We ran PBEsol+SOC on an atomically thin sheet of MoSSe (keeping the ZrSSe lattice) (remark: doubtful) and found that its density of electronic states g(E) within roughly 0.2 eV on either side of the Fermi level is 0.882 states/eV per atom.
We ran PBEsol on Pd3Cu3Ge2 (space group R-3m) (at 4 GPa) and found that its density of electronic states g(E) within roughly 0.2 eV on either side of the Fermi level is 0.351 states/eV per atom.
When B1 ZnS is calculated with WC, the density of electronic states g(E) within roughly 0.2 eV on either side of the Fermi level is 0.255 states/eV per atom and the avg. Fermi velocity v$_F$ is 3.577 10⁵ m/s.
We ran PBE on an atomically thin sheet of WTeO$_6$ (remark: doubtful) and found that its density of electronic states g(E) within roughly 0.2 eV on either side of the Fermi level is 0.199 states/eV per atom.
When ScIrSi$_3$ (space group I4mm) (uniaxial [110] strain of +4.5%) is calculated with PBE, the density of electronic states g(E) within roughly 0.2 eV on either side of the Fermi level is 0.324 states/eV per atom, the elastic strain energy is 9.165 meV/atom and the uniaxial stress (+ tensile, − compressive) is 4.039 GPa.
When Sn2Ge3 (space group R-3m) (-0.8% biaxial strain in the (0001) plane) is calculated with PBE, the density of electronic states g(E) within roughly 0.2 eV on either side of the Fermi level is 0.068 states/eV per atom, the elastic strain energy is 1.461 meV/atom and the ⟨σ$_∥$⟩ (tension positive) is -0.915 GPa.
We ran PW91 on InBAs$_2$ (space group R3m) and found that its density of electronic states g(E) within roughly 0.2 eV on either side of the Fermi level is 0.083 states/eV per atom.
We ran r²SCAN on RhPtCd$_4$ (space group I4/mmm) (remark: doubtful: the k-mesh, or the interpolation on it, may be too coarse) and found that its density of electronic states g(E) within roughly 0.2 eV on either side of the Fermi level is 0.337 states/eV per atom.